Simulation summary

[DFT-HSE06] ordered Mg0.5Zn0.5Se (P-4m2), point defect Ni_i, ordered alloy (remark: a lower state may be missing; this method missed its lab check on levels): PL band width W(300 K) for hole capture by the 0 state = 0.40 eV